Computed values

Compound & Space group & Method & Result \\
\hline
Li2CaGeO4 (lithium calcium germanate) & I-42m & r²SCAN & hydrostatic charge constant (d_h) 0.0 pC/N; maximum shear piezoelectric coefficient 39.9 pC/N; k²_max (thickness-shear mode) 22.2 % \\
rhombohedral barium titanate & - & r²SCAN & hydrostatic charge constant (d_h) 23.6 pC/N; minimum principal strain per unit electric field along the polar axis 5.4 pC/N; maximum shear piezoelectric coefficient 330.2 pC/N; k²_max (thickness-shear mode) 78.5 % \\
CuSc3SiS7 & P63 & r²SCAN & hydrostatic charge constant (d_h) 5.8 pC/N; minimum principal strain per unit electric field along the polar axis -5.1 pC/N; maximum shear piezoelectric coefficient 19.4 pC/N; k²_max (thickness-shear mode) 4.0 % \\
TiMgLi2O4 & I-4 & r²SCAN & hydrostatic charge constant (d_h) 0.0 pC/N; maximum shear piezoelectric coefficient 7.1 pC/N; k²_max (thickness-shear mode) 3.4 % \\
RhO(OH) (rhodium oxyhydroxide) & Pmn21 & r²SCAN & hydrostatic charge constant (d_h) 3.8 pC/N; minimum principal strain per unit electric field along the polar axis 0.5 pC/N; maximum shear piezoelectric coefficient 2.0 pC/N; k²_max (thickness-shear mode) 0.1 % \\
Ba3Ti3O12B2 & P31m & r²SCAN & hydrostatic charge constant (d_h) 25.3 pC/N; minimum principal strain per unit electric field along the polar axis -11.0 pC/N; maximum shear piezoelectric coefficient 48.1 pC/N; k²_max (thickness-shear mode) 28.5 % \\
ordered LiI0.5Br0.5 & Pna21 & r2SCAN+rVV10 & hydrostatic charge constant (d_h) 0.1 pC/N; minimum principal strain per unit electric field along the polar axis -9.0 pC/N; maximum shear piezoelectric coefficient 23.9 pC/N; k²_max (thickness-shear mode) 9.0 % \\
zinc-blende LiF & F-43m & r²SCAN & hydrostatic charge constant (d_h) 0.0 pC/N; maximum shear piezoelectric coefficient 13.9 pC/N; k²_max (thickness-shear mode) 16.2 % \\
ScZn2SbO6 & R3 & r²SCAN & hydrostatic charge constant (d_h) 3.9 pC/N; minimum principal strain per unit electric field along the polar axis -1.4 pC/N; maximum shear piezoelectric coefficient 6.1 pC/N; k²_max (thickness-shear mode) 2.0 % \\
ZnCN2 (zinc cyanamide) & I-42d & r2SCAN+rVV10 & hydrostatic charge constant (d_h) 0.0 pC/N; maximum shear piezoelectric coefficient 15.8 pC/N; k²_max (thickness-shear mode) 4.3 % \\
Nb2LiNaO6 & R3 & r²SCAN & hydrostatic charge constant (d_h) 11.8 pC/N; minimum principal strain per unit electric field along the polar axis 0.0 pC/N; maximum shear piezoelectric coefficient 133.0 pC/N; k²_max (thickness-shear mode) 62.4 % \\
MoO3 & P31m & r²SCAN & hydrostatic charge constant (d_h) 16.5 pC/N; minimum principal strain per unit electric field along the polar axis -14.5 pC/N; maximum shear piezoelectric coefficient 66.2 pC/N; k²_max (thickness-shear mode) 56.9 % \\